Simulation summary

crystal & symmetry & case & theory & remark & surface energy [J/m2] \\
\hline
rhombohedral K$_2$HfReO$_6$ & R-3m, #166 & (01-12)-oriented surface & r2SCAN+rVV10 & - & 0.8 \\
Li3MgGeP3 & Cc & (13-3) surface & r²SCAN & - & 0.7 \\
monoclinic LiPdF$_5$ & C2/c, #15 & (110)-oriented surface & r²SCAN & perhaps lowered by a distortion & 0.8 \\
rhombohedral Sc$_2$Cu$_3$Zn$_8$Al$_6$ & R-3m, #166 & (01-12)-oriented surface & PBEsol & - & 1.3 \\
orthorhombic magnesium silicon arsenide & C222, #21 & (301)-oriented surface & r²SCAN & - & 0.8 \\
hexagonal Li$_3$Pd$_2$Be$_{13}$ & P-6m2, #187 & (10-12)-oriented surface & PBEsol & - & 2.1 \\
rhombohedral TiNbN$_2$ & R-3m, #166 & (10-14)-oriented surface & r²SCAN & - & 1.3 \\
orthorhombic IrAlSi & Cmce, #64 & (101)-oriented surface & r²SCAN & - & 1.6 \\
B2 LaMg & Pm-3m, #221 & (210)-oriented surface & r²SCAN & - & 0.9 \\
rhombohedral RbTlNb$_2$Mo$_2$O$_{12}$ & R3m, #160 & (11-20)-oriented surface, different surface termination & r²SCAN & may be polar & 2.0 \\
LaLu2Si6N11 & P4bm & (111) surface & r²SCAN & - & 1.7 \\
cubic LaAcAl$_2$O$_6$ & Fm-3m, #225 & (211)-oriented surface & r²SCAN & - & 1.6 \\
triclinic LiMoOCl$_2$F$_3$ & P-1, #2 & (012)-oriented surface & r2SCAN+rVV10 & - & 0.3 \\
rhombohedral ScAlF$_6$ & R-3, #148 & (01-12)-oriented surface & r²SCAN & - & 0.8 \\
orthorhombic CaTi$_2$O$_5$ & Cmcm, #63 & (021)-oriented surface & r²SCAN & - & 0.9 \\
orthorhombic Mg$_3$H$_4$O & Cmcm, #63 & (001)-oriented surface & r2SCAN+rVV10 & - & 0.7 \\
triclinic KNa$_3$Ta$_4$Si$_8$O$_{28}$ & P1, #1 & (100)-oriented surface & r²SCAN & perhaps lowered by a distortion & 1.0 \\
marcasite-type iron diselenide & Pnnm, #58 & (101)-oriented surface, non-spin-polarized & r²SCAN & - & 0.8 \\
triclinic Ca$_4$LaBiTa$_2$O$_{12}$ & P1, #1 & (01-1)-oriented surface & r²SCAN & - & 1.1 \\
monoclinic Cu$_2$CdSiSeS$_3$ & Cm, #8 & (111)-oriented surface & r2SCAN+rVV10 & - & 0.7 \\
tetragonal LiAg$_3$ & I4/mmm, #139 & (112)-oriented surface & r²SCAN & - & 0.8 \\
(221)-oriented MgDyB4 surface & Cmmm, No. 65 & - & r²SCAN & - & 1.8 \\
rhombohedral sodium tantalate & R-3c, #167 & (01-15)-oriented surface & r²SCAN & - & 1.2 \\
orthorhombic lead(II) oxide & Ibam, #72 & (100)-oriented surface & r²SCAN & - & 0.1 \\
hexagonal Nb$_4$BAs$_3$ & P6$_3$/mmc, #194 & (11-23)-oriented surface & PBEsol & - & 2.6 \\
cubic Zr$_3$Al$_2$SiN & Fd-3m, #227 & (211)-oriented surface & r²SCAN & - & 1.6 \\
Ca2Cu9Zn8 & R-3m & (0001) surface & r²SCAN & - & 1.3 \\
monoclinic Na$_4$Tl$_4$Al$_6$Si$_6$O$_{24}$BrF & P2, #3 & (10-1)-oriented surface & r²SCAN & perhaps lowered by a distortion & 1.1 \\
orthorhombic Zn$_2$BeTe$_3$ & Cmc2$_1$, #36 & (010)-oriented surface & r²SCAN & - & 0.3 \\
Ni2B & Fm-3m & (100) surface, no spin & r²SCAN & - & 2.5 \\
monoclinic Hf$_3$Be$_2$C$_4$ & C2/c, #15 & (100)-oriented surface & r²SCAN & - & 1.6 \\
Sr5CaPb2O8 & I-42m & (310) surface & r²SCAN & - & 0.6 \\